clean rutile SnO2(110), ordered monolayer of the carboxylic acid C12H24O3 (R-COOH → RCOO* + H*, R = 11-hydroxyundecyl, H* on a surface anion); r2SCAN+rVV10 on rev-vdW-DF2 geometries (remark: not checked against measurements; sensitive to the slab's thickness; a small difference, which magnifies errors); reaction energy per additional molecule as coverage goes from 2.33 to 3.11 nm⁻² (negative if favourable) -2.9 eV